First-principles data

We ran r2SCAN meta-GGA on LaZrSbO6 in P-31c and found that its electron effective mass is 0.99 m_0.

We ran r2SCAN meta-GGA on orthorhombic CaTcO3 in Pnma and found that its electron effective mass is 0.68 m_0.